Simulation summary

| Compound | System | Functional | Remark | Activation energy of the vacancy hop relative to Zr's own (barrier difference less binding) [eV] |
|---|---|---|---|---|
| Mo atom occupying an Zr site in amorphous Ru50Zr50 | mean over sites | PBEsol on r2SCAN geometries | the same calculation in r2SCAN missed its lab check; a learned potential made the glass; only 1 site gave a value; sites were chosen for an easy hop of the host's atom | 0.45 |